Computed values

| formula | space group | case | method | electron affinity [eV] |
|---|---|---|---|---|
| KBH4 | P42/nmc | (001) surface, 13.0 Å film | GGA-PBEsol | 0.9 |
| CdZn4Te5 | I-4 | (100) surface, 9.7 Å film | r²SCAN | 3.7 |
| ordered Cd0.2Zn0.8S0.4Se0.6 (100) surface | Imm2, #44 | 5.9 Å film | r²SCAN | 3.6 |
| ZnHfN2 (110) surface | I-42d, #122 | 8.3 Å film | HSE | 2.3 |
| ilmenite-type SnTiO3 | R-3 | sheet, 1 layer | HISS | 2.7 |
| Li4SeO5 (001) surface | C2/c, #15 | 7.8 Å film | r²SCAN | 2.2 |
| PdTe5 (100) surface | P2/m, #10 | 5.1 Å film | r²SCAN | 5.0 |
| Cs2WO2F4 (010) surface | C2/m, #12 | 9.2 Å film | HISS | 2.7 |